Calculated properties

Compound	Space group	Case	Method	Electron band mass [m_0]
KAlTe2	P4_2/m, No. 84	(001) biaxial strain, ε = +3%	SOGGA	0.72